Cs₂Cu₂O₆SiTi [#13] by r2SCAN+rVV10 => net moment 0.00 μB per atom
La4Cu3Si3HI [P3m1] by r2SCAN meta-GGA => density 5.98 g/cm³, energy above competing phases 25 meV/atom, cohesive energy 4.54 eV/atom, states at Fermi level 0.52 per eV per atom
GeNi₃Si₅ [#129] by r2SCAN meta-GGA => density 5.36 g/cm³, energy above competing phases 32 meV/atom, cohesive energy 4.88 eV/atom, states at Fermi level 0.25 per eV per atom
Y6IrAl [Pmc21] by r2SCAN meta-GGA => volume 28.6 Å³ per atom
AlGaN₂ [#156], substitutional F on the N site (F_N) by r2SCAN, against HSE06's band edges => defect's donor level, below the conduction-band bottom 1.44 eV, depth of F's deepest level 1.44 eV
ClCu₇LiMo₃O₂₀ [#6] by HSE06 hybrid DFT (remark: the magnetic order is undecided) => largest atomic moment 0.74 μB, magnetisation 0.03 T, lead of parallel spins over the best other order -8 meV per magnetic atom
Mg6B14O26(SO4) [R3] by r2SCAN meta-GGA => density 2.94 g/cm³, energy above competing phases 66 meV/atom, cohesive energy 6.22 eV/atom
HfAuAl [F-43m] by r2SCAN meta-GGA => energy of formation -0.60 eV per atom
CoP₂Ru [#31], (011) surface plane, no spin by r2SCAN meta-GGA => surface energy 1.64 J/m²
GeSnZr [#63] by r2SCAN meta-GGA => volume 20.6 Å³ per atom
C₄Mo₃Ti [#6] by r2SCAN meta-GGA => energy of formation -0.28 eV per atom
AlLiRuSi [#216] by r2SCAN meta-GGA => density 5.32 g/cm³, energy above competing phases 143 meV/atom, cohesive energy 4.47 eV/atom, states at Fermi level 0.61 per eV per atom
Cu3VO4 [I-42m] by PBE0 => net moment 0.00 μB per atom
La4Os12Ir3As49 [R3] by r2SCAN meta-GGA => energy of formation -0.46 eV per atom
As₂Cu₂Hf [#164] by r2SCAN meta-GGA => net moment 0.00 μB per atom
Hf₅O₂₄Sn₇ [#47], H in an interstitial position (Hᵢ) by the study of a defect in DD-RSH-CAM (with r2SCAN+rVV10's lattice and size correction) => defect's deepest level by DD-RSH-CAM, from the nearer band edge 0.17 eV, interstitial hydrogen's donor level below the conduction-band bottom, by DD-RSH-CAM 0.17 eV, formation energy of interstitial H⁺ at the valence-band top, from H2 gas, by DD-RSH-CAM -3.16 eV
AgO₁₂Pb₄V₃ [#147] by HSE06 hybrid DFT => theoretical band gap 3.87 eV
Ca7Pb2Ge7F48 [R3] by derived from HSE06, and from the study of self-trapping (r2SCAN, with the carrier's self-interaction removed) => theoretical band gap less the depth of the self-trapped hole's level 0.48 eV
Ca₂N₂Zn [#139] by r2SCAN meta-GGA => density 3.61 g/cm³, energy above competing phases -120 meV/atom, cohesive energy 3.91 eV/atom
ScNi4Si [Cmmm], (100) surface, no spin by DFT (PBEsol) => work function 4.43 eV
Ca₁₅O₁₆Ru [#229] by HSE06 hybrid DFT => theoretical band gap 3.70 eV
CSi₃Ti₃W₂ [#193] by r2SCAN meta-GGA => net moment 0.00 μB per atom
Co₉GeSi₂ [#59] by r2SCAN meta-GGA => density 8.39 g/cm³, energy above competing phases 11 meV/atom, cohesive energy 4.81 eV/atom, states at Fermi level 0.53 per eV per atom
CuHf₅Sn₃ [#193], (11-20) surface plane by r2SCAN meta-GGA => surface energy 1.70 J/m²
Al₂As₄CdSi [#111] by r2SCAN+rVV10 => net moment 0.00 μB per atom
CdMg₂S₅Zn₂ [#25] by r2SCAN meta-GGA => bulk modulus 66 GPa
In₂Mg₂Se₅ [#160] by r2SCAN+U+rVV10 => density 4.65 g/cm³, energy above competing phases 39 meV/atom
Te₆Tl₂Zn₅ [#115] by HSE06 hybrid DFT => theoretical least direct gap 1.40 eV
AgGaP₂S₆ [#4], (100) surface plane by r2SCAN+rVV10 (remark: perhaps lowered by a distortion) => surface energy 0.39 J/m²
Ru3Ge4As3 [Im-3m] by r2SCAN meta-GGA => net moment 0.00 μB per atom
C₈CsTe [#14] by r2SCAN+rVV10 => net moment 0.00 μB per atom
Zr2Ni6Rh [C2/m], (110) surface by r2SCAN meta-GGA => surface energy 2.36 J/m²